Computed values

PET-OMAD-S (machine-learned potential) gives Pb2SiC (Cm) a Hill-averaged shear modulus G$_H$ of 14.88 GPa, a VRH Young's modulus of 40.99 GPa, a ν (Hill average) of 0.377, an aggregate compressional wave velocity V$_P$ of 2.919 km/s, a shear sound speed (polycrystalline) of 1.298 km/s and an elastic Debye temperature θ$_D$ of 157.2 K.
DFT-LDA gives cubic Mn$_2$FeSb (F$\bar{4}$3m) a Hill-averaged shear modulus G$_H$ of 87.10 GPa, a VRH Young's modulus of 231.5 GPa, a c$_{11}$ of 294.3 GPa, a c$_{12}$ of 191.7 GPa, a c$_{44}$ of 124.2 GPa and a ν (Hill average) of 0.329.
MACE-MPA-0+D3(BJ) (machine-learned potential) predicts that ScAl3O6 (R-3) (on the lattice of GaAl3O6) has a Hill-averaged shear modulus G$_H$ of 109.8 GPa, a VRH Young's modulus of 283.9 GPa, a c$_{11}$ of 446.3 GPa, a c$_{12}$ of 162.3 GPa, a c$_{13}$ of 136.1 GPa and a c$_{33}$ of 321.5 GPa.
PET-OMat-S (machine-learned potential) predicts that cubic PbGe (F$\bar{4}$3m) has a Hill-averaged shear modulus G$_H$ of 22.12 GPa, a VRH Young's modulus of 54.05 GPa, a c$_{11}$ of 54.81 GPa, a c$_{12}$ of 21.16 GPa and a c$_{44}$ of 26.57 GPa.
PET-OMat-S (machine-learned potential) gives orthorhombic Re$_2$NiSn (Ama2) a Hill-averaged shear modulus G$_H$ of 38.06 GPa and a VRH Young's modulus of 107.6 GPa.
GGA-PBE gives rhombohedral LiSbS$_2$ (R$\bar{3}$m) a Hill-averaged shear modulus G$_H$ of 28.01 GPa, a VRH Young's modulus of 69.43 GPa, a c$_{11}$ of 98.09 GPa, a c$_{12}$ of 28.69 GPa and a c$_{13}$ of 21.84 GPa.
MACE-MPA-0 (machine-learned potential) gives rhombohedral RbBiO$_2$ (R$\bar{3}$m) a Hill-averaged shear modulus G$_H$ of 34.43 GPa, a VRH Young's modulus of 87.71 GPa, a c$_{11}$ of 120.7 GPa, a c$_{12}$ of 42.37 GPa, a c$_{13}$ of 36.51 GPa and a c$_{33}$ of 110.4 GPa.
r²SCAN gives defect chalcopyrite CdIn$_2$Se$_4$ a Hill-averaged shear modulus G$_H$ of 15.55 GPa, a VRH Young's modulus of 39.81 GPa, a c$_{11}$ of 40.82 GPa, a c$_{12}$ of 23.02 GPa and a c$_{13}$ of 25.00 GPa.
PET-MAD-S 1.6 (machine-learned potential) gives trigonal Cd$_2$HgSTe$_2$ (P3m1) a Hill-averaged shear modulus G$_H$ of 13.54 GPa, a VRH Young's modulus of 36.75 GPa, a c$_{11}$ of 63.96 GPa, a c$_{12}$ of 32.24 GPa, a c$_{13}$ of 29.88 GPa and a c$_{33}$ of 72.99 GPa.
MACE-MPA-0 (machine-learned potential) gives monoclinic Hg$_5$S$_4$Se (Cm) a Hill-averaged shear modulus G$_H$ of 14.24 GPa, a VRH Young's modulus of 38.73 GPa, a ν (Hill average) of 0.360, an aggregate compressional wave velocity V$_P$ of 3.006 km/s, a shear sound speed (polycrystalline) of 1.405 km/s and an elastic Debye temperature θ$_D$ of 155.4 K.
GFN1-xTB (tight binding) predicts that zinc-blende TiC (F-43m) has a Hill-averaged shear modulus G$_H$ of 41.48 GPa, a VRH Young's modulus of 115.7 GPa, a c$_{11}$ of 235.6 GPa, a c$_{12}$ of 157.6 GPa, a c$_{44}$ of 43.24 GPa and a ν (Hill average) of 0.395. In the lab, TiC (Fm-3m) shows a shear modulus of 188.51 GPa and a Young's modulus of 440 GPa. In the lab, TiC (NaCl type, Fm-3m) shows a Poisson's ratio of 0.191 (293 K).
MACE-MPA-0 (machine-learned potential) gives trigonal Na$_2$SeO (P31m) a Hill-averaged shear modulus G$_H$ of 7.70 GPa, a VRH Young's modulus of 20.34 GPa, a c$_{11}$ of 35.73 GPa, a c$_{12}$ of 7.66 GPa, a c$_{13}$ of 4.18 GPa and a c$_{33}$ of 74.07 GPa.
PET-MAD-S 1.6 (machine-learned potential) predicts that MgCuSe2 (P3m1) has a Hill-averaged shear modulus G$_H$ of 14.64 GPa, a VRH Young's modulus of 40.25 GPa, a c$_{11}$ of 70.82 GPa, a c$_{12}$ of 43.43 GPa, a c$_{13}$ of 39.85 GPa and a c$_{33}$ of 95.10 GPa.
EAM (force field) gives monoclinic Fe$_3$Co$_5$ (Pm) (remark: doubtful) a Hill-averaged shear modulus G$_H$ of 60.89 GPa, a VRH Young's modulus of 165.1 GPa, a ν (Hill average) of 0.356, an aggregate compressional wave velocity V$_P$ of 5.661 km/s, a shear sound speed (polycrystalline) of 2.677 km/s and an elastic Debye temperature θ$_D$ of 399.7 K.
PET-OMat-S (machine-learned potential) gives trigonal RhAl$_2$Ni (P3m1) a Hill-averaged shear modulus G$_H$ of 64.02 GPa, a VRH Young's modulus of 166.8 GPa, a c$_{11}$ of 211.2 GPa, a c$_{12}$ of 89.57 GPa, a c$_{13}$ of 92.69 GPa and a c$_{33}$ of 317.9 GPa.
MACE-MPA-0 (machine-learned potential) gives AlN (F-43m) a Hill-averaged shear modulus G$_H$ of 116.0 GPa, a VRH Young's modulus of 293.1 GPa, a c$_{11}$ of 298.6 GPa, a c$_{12}$ of 160.4 GPa, a c$_{44}$ of 164.2 GPa and a ν (Hill average) of 0.263. When AlN (P63mc) is measured, the shear modulus is 130 GPa and the Poisson's ratio is 0.25 (ceramic, 298 K). When AlN (hexagonal, P63mc) is measured, the Young's modulus is 345 GPa.
MACE-MPA-0 (machine-learned potential) predicts that rhombohedral Ga$_3$Al$_2$N$_3$As$_2$ (R3m) has a Hill-averaged shear modulus G$_H$ of 31.30 GPa, a VRH Young's modulus of 84.41 GPa, a c$_{11}$ of 125.6 GPa, a c$_{12}$ of 56.03 GPa, a c$_{13}$ of 77.37 GPa and a c$_{33}$ of 190.2 GPa.
GGA-PBE gives cubic LaAs (F$\bar{4}$3m) a Hill-averaged shear modulus G$_H$ of 3.96 GPa, a VRH Young's modulus of 11.53 GPa and a relative energy (rocksalt phase = 0) of 487.4 meV/atom.
MACE-MPA-0 (machine-learned potential) gives tetragonal Fe$_2$RhPd (P4/mmm) (remark: not the ground state) a Hill-averaged shear modulus G$_H$ of 66.10 GPa, a VRH Young's modulus of 174.5 GPa, a c$_{11}$ of 275.3 GPa, a c$_{12}$ of 58.33 GPa, a c$_{13}$ of 145.9 GPa and a c$_{33}$ of 208.3 GPa.
MACE-MPA-0 (machine-learned potential) gives monoclinic Ge$_2$CdZnO$_4$ (Cm) a Hill-averaged shear modulus G$_H$ of 9.59 GPa, a VRH Young's modulus of 24.63 GPa, a ν (Hill average) of 0.285, an aggregate compressional wave velocity V$_P$ of 2.523 km/s, a shear sound speed (polycrystalline) of 1.384 km/s and an elastic Debye temperature θ$_D$ of 182.1 K.
EAM (force field) predicts that monoclinic CoPtNi$_2$ (C2/m) has a Hill-averaged shear modulus G$_H$ of 64.36 GPa, a VRH Young's modulus of 174.4 GPa, a ν (Hill average) of 0.355, an aggregate compressional wave velocity V$_P$ of 4.640 km/s, a shear sound speed (polycrystalline) of 2.203 km/s and an elastic Debye temperature θ$_D$ of 325.7 K.
PET-OMat-S (machine-learned potential) predicts that orthorhombic MgCdZn$_2$S$_4$ (Amm2) has a Hill-averaged shear modulus G$_H$ of 24.86 GPa, a VRH Young's modulus of 65.61 GPa, a ν (Hill average) of 0.320, an aggregate compressional wave velocity V$_P$ of 5.052 km/s, a shear sound speed (polycrystalline) of 2.600 km/s and an elastic Debye temperature θ$_D$ of 307.8 K.
optB88-vdW predicts that trigonal SiSSe (P3m1) has a Hill-averaged shear modulus G$_H$ of 27.82 GPa, a VRH Young's modulus of 68.73 GPa, a c$_{11}$ of 166.9 GPa, a c$_{12}$ of 41.50 GPa and a c$_{13}$ of 10.83 GPa.
PET-OMat-S (machine-learned potential) predicts that hexagonal MgCu$_2$ZrO$_4$ (P$\bar{6}$m2) has a Hill-averaged shear modulus G$_H$ of 18.71 GPa, a VRH Young's modulus of 53.54 GPa, a c$_{11}$ of 149.8 GPa, a c$_{12}$ of 130.3 GPa, a c$_{13}$ of 92.14 GPa and a c$_{33}$ of 228.4 GPa.
optB88-vdW predicts that zinc-blende SiGe has a Hill-averaged shear modulus G$_H$ of 54.15 GPa, a VRH Young's modulus of 130.1 GPa, a c$_{11}$ of 126.6 GPa, a c$_{12}$ of 45.55 GPa and a c$_{44}$ of 65.75 GPa.
MACE-MPA-0 (machine-learned potential) gives tetragonal Ga$_2$Al$_2$NSb$_3$ (P$\bar{4}$m2) (remark: doubtful: it relaxed to a cell whose proportions differ from the given one's by over 8%) a Hill-averaged shear modulus G$_H$ of 15.65 GPa, a VRH Young's modulus of 42.94 GPa, a c$_{11}$ of 61.40 GPa, a c$_{12}$ of 45.46 GPa, a c$_{13}$ of 53.29 GPa and a c$_{33}$ of 100.9 GPa.
SevenNet-0 (machine-learned potential) predicts that tetragonal CrNi$_4$ (I4/m) has a Hill-averaged shear modulus G$_H$ of 67.71 GPa, a VRH Young's modulus of 181.7 GPa, a c$_{11}$ of 265.6 GPa, a c$_{12}$ of 145.0 GPa, a c$_{13}$ of 169.1 GPa and a c$_{33}$ of 223.6 GPa.
PET-OMat-S (machine-learned potential) gives trigonal InCoTeSe (P3m1) a Hill-averaged shear modulus G$_H$ of 16.58 GPa, a VRH Young's modulus of 42.45 GPa, a c$_{11}$ of 80.80 GPa, a c$_{12}$ of 30.90 GPa, a c$_{13}$ of 18.78 GPa and a c$_{33}$ of 30.57 GPa.
MACE-MPA-0 (machine-learned potential) predicts that cubic PrN (Fm$\bar{3}$m) has a Hill-averaged shear modulus G$_H$ of 93.78 GPa, a VRH Young's modulus of 231.1 GPa, a c$_{11}$ of 264.4 GPa, a c$_{12}$ of 83.36 GPa, a c$_{44}$ of 95.99 GPa and a ν (Hill average) of 0.232.
PET-MAD-S 1.6 (machine-learned potential) predicts that rhombohedral KYF$_4$ (R$\bar{3}$m) has a Hill-averaged shear modulus G$_H$ of 30.16 GPa, a VRH Young's modulus of 76.86 GPa, a c$_{11}$ of 112.3 GPa, a c$_{12}$ of 51.46 GPa, a c$_{13}$ of 29.60 GPa and a c$_{33}$ of 79.26 GPa.
MACE-MPA-0 (machine-learned potential) gives monoclinic TiNbNi$_2$Si$_4$ (P2/m) a Hill-averaged shear modulus G$_H$ of 70.56 GPa and a VRH Young's modulus of 185.5 GPa.
SevenNet-0 (machine-learned potential) predicts that CsAg2I3 (Cmcm) has a Hill-averaged shear modulus G$_H$ of 3.24 GPa, a VRH Young's modulus of 8.62 GPa, a ν (Hill average) of 0.331, an aggregate compressional wave velocity V$_P$ of 1.672 km/s, a shear sound speed (polycrystalline) of 0.840 km/s and an elastic Debye temperature θ$_D$ of 79.46 K.